Compound & Space group & System & Method & Remark & Adsorption energy per H atom (against ½ H2, negative if bound, without zero-point energy) [eV] \\
\hline
tantalum(III) nitride (TaN) & P6̄m2 & free-standing 0.72 nm thick (0001) film, 5 atomic planes, Ta termination on each side, ordered H adsorption on the top surface at 6.7 atoms nm⁻² & RPBE on rescaled r2SCAN geometries & not checked against measurements & -1.19 \\
titanium disilicide (TiSi₂) & Fddd & free-standing 0.62 nm thick (010) film, a < b < c setting, 9 layers of atoms, top and bottom cleaved 0.72 Å beyond the next Ti layer to expose Si, top covered with an ordered array of 4.9 H adatoms per nm² & r2SCAN & not checked against measurements & -0.41 \\